DFT results

one He atom on free-standing graphene with a divacancy rebuilt as three pentagons and three heptagons
functional: rev-vdW-DF2 on r²SCAN+rVV10 geometries
remark: r2SCAN+rVV10 missed its lab check on the few such cases measured; partly strain, at r2SCAN+rVV10's lattice constant
ΔE (free gas → permeation TS): 4.79 eV
penetration barrier relative to the physisorption minimum: 4.81 eV